Computed values

formula & system & method & quadrupole coupling eQVzz/h of ²⁵Mg [MHz] & net spin on the atom (in its Voronoi cell) [electrons] \\
\hline
rock-salt MgO & magnesium vacancy neighboring sodium at the magnesium position, charge +1, spin 2, about C2v symmetry, nucleus: Mg with 6 O at 2.00 to 2.23 Å, 4.7 Å from the atom with the most spin, mean of 2 alike & r²SCAN on HSE06 geometries & 3.43 & 0.004 \\